DFT results

- 4H-SiC, defect pair of an Al dopant on a Si site and interstitial F, 4H polytype, charge 0, Cs symmetry, atom: the defect's F, with 1 C and 1 Al as neighbours: r2SCAN meta-GGA C–F–Al bond angle 152 deg
- initially bare Cu(111), after adsorbing 9.1 S per nm², 0.66 nm² cell: r2SCAN+rVV10 (remark: a rebuilt layer, which a real surface needn't reach; from a provisional projection) ICOHP(S-Cu), mean for added S bonded to 7 Cu -1.24 eV, mean ICOBI per S–Cu bond, added S with 7 Cu neighbors 0.16
- rock salt-type AlN:In (50% of cations), zero external stress, random alloy modelled by one Al₂₄In₂₄N₄₈ SQS: r2SCAN+rVV10 effective coordination number (ECN) of Al 5.3, mean Al bond length 2.056 Å, effective coordination number (ECN) of In 5.7, mean In bond length 2.263 Å, effective coordination number (ECN) of N 5.1, mean N bond length 2.136 Å
- one V atom on unsupported perfect graphene: rev-vdW-DF2 on r2SCAN+rVV10 geometries (remark: the same calculation in r2SCAN+rVV10 missed its lab check) binding energy at the most stable site, relative to the free atom (positive = bound) 1.26 eV, ΔETS for atom permeation, referenced to the gas-phase atom 4.90 eV
- wurtzite AlN doped with 25% Sc on the cation sites, (0001) film, εxx = εyy = +1%, single SQS cell (Al₃₆Sc₁₂N₄₈): r2SCAN meta-GGA (remark: not checked against measurements) piezoelectrically stiffened longitudinal sound velocity along the c axis 9.20 km s⁻¹
- gaseous ScOCl, name: chlorooxoscandium: binary-encounter-Bethe (BEB) theory on Hartree-Fock orbitals with an ωB97M-V threshold (remark: not checked against measurements; Hartree-Fock's electronic state may differ from DFT's) total electron-impact ionization cross section Q_ion(12 eV) 0.239 Å², total electron-impact ionization cross section Q_ion(15 eV) 1.61 Å², total electron-impact ionization cross section Q_ion(20 eV) 3.67 Å², total electron-impact ionization cross section Q_ion(30 eV) 6.11 Å², total electron-impact ionization cross section Q_ion(50 eV) 8.06 Å², total electron-impact ionization cross section Q_ion(70 eV) 8.54 Å²
- clean TiN(100), etch step *NH2 + *NH → *N + NH3(g) (NH3 forming from NH2 and a neighbouring NH; once the site has reacted with 3 HCl), A = 1.16 nm² per surface cell: r2SCAN+rVV10 (remark: not checked against measurements; the initial surface has a lower form; the initial surface may have a lower form) reaction energy to the separated products -0.22 eV
- elementary step cyclo[C(CH)CHCHCHCH]* → cyclo[C(C)CHCHCHCH]* + H* on the Rh(111) surface: optB88-vdW//rev-vdW-DF2 (remark: the same calculation in rev-vdW-DF2 missed its lab check) ETS − EIS, with the adsorbed reactant as initial state 0.65 eV
- the gas-phase dissociation AlCl(AsH3)⁻ → Al(AsH3)⁻ + Cl: ωB97M-V//ωB97X-D3(BJ) (remark: not checked against measurements) 0 K dissociation energy 4.89 eV
- amorphous indium zinc oxide with an atomic In:Zn ratio of 1:1, O atom (bonded to 3 In and 1 Zn; 3.18 Å from the defect) at an O vacancy holding one H (charge +1; as H on metal; the missing O was bonded to 3 In and 1 Zn; nearest metals Zn at 1.9 Å, In at 2.2 Å, In at 2.6 Å, In at 2.7 Å and Zn at 2.7 Å): r2SCAN meta-GGA (remark: not checked against measurements; a learned potential made the glass; without the cell's charged background, about 0.2 eV higher per unit of positive charge; with the core hole its sign may differ) O 1s BE shift (initial state only) vs. mean O BE of the defect-free film 0.02 eV, initial-state O 1s core-level binding energy shift relative to the same atom in the defect-free structure 0.13 eV
- reaction Mo((CH3)3CN)2(N(CH3)2)2* + H* → Mo((CH3)3CN)2(N(CH3)2)* + HN(CH3)2* on Si-terminated Mo3Si(110): harmonic transition-state theory on rev-vdW-DF2 (remark: this method missed its lab check on barriers; a lower path, on which other bonds change too, may exist) common logarithm of the rate constant of the forward reaction in s⁻¹ per site, at 200 °C and unit coverages 3.0, common logarithm of the rate constant of the forward reaction in s⁻¹ per site, at 300 °C and unit coverages 5.0, common logarithm of the rate constant of the forward reaction in s⁻¹ per site, at 400 °C and unit coverages 6.4, log₁₀(k_−1/s⁻¹), reverse step, per site with θ = 1 for each reacting adsorbate, T = 300 °C -4.1
- otherwise Cl-covered Si(001)-2×1, reaction SiCl4(g) → SiCl3* + Cl* (dissociative adsorption) at the two atoms of one dimer (bare Si and bare Si), 2.36 nm² cell: r2SCAN+rVV10 outward dipole change Δμ per cell (TS − initial surface) 0.16 e Å, Hirshfeld net atomic charge of the reacting chlorine in the activated complex 0.05 e, change in the cell's outward dipole (with the products adsorbed, from the surface before the step) -0.05 e Å
- Ge:ZrO₂, tetragonal P42/nmc, 12.5% cation-site substitution, dopants ordered into adjacent cation planes in turn perpendicular to the polar-phase b axis, relaxed lattice, Zr₂₈Ge₄O₆₄ simulation cell: r2SCAN meta-GGA (remark: the same calculation in r2SCAN+rVV10 missed its lab check; the monoclinic phase is strongly distorted) energy difference from the monoclinic phase, E − E_monoclinic -1.2 meV per formula unit
- clean Ru(0001), reaction NiCp2 → C10H9Ni* + H* (by C-H scission; NiCp2 = bis(cyclopentadienyl)nickel), slab cell with a surface area of 1.01 nm²: RPBE//r2SCAN+rVV10 (remark: not checked against measurements) ΔE, separated reactants → adsorbed products, annealed surface -1.16 eV
- reaction cyclo[CH(SiCl)CHCHCHCH]* → cyclo[CH(Si)CHCHCHCH]* + Cl* on Mo/Si-terminated tetragonal MoSi2(110): r2SCAN+rVV10//rev-vdW-DF2 (remark: the same calculation in rev-vdW-DF2 missed its lab check; the saddle is mainly another motion than the bond's breaking) ETS − EIS, with the adsorbed reactant as initial state 0.75 eV
- gas-phase reaction Cu(thd)2 + NH3 → Cu(NH2)(thd) + Hthd, thd: 2,2,6,6-tetramethyl-3,5-heptanedionato: r2SCAN-D4//PBE0-D3(BJ) (remark: not checked against measurements) enthalpy of reaction at 298 K 104.7 kJ/mol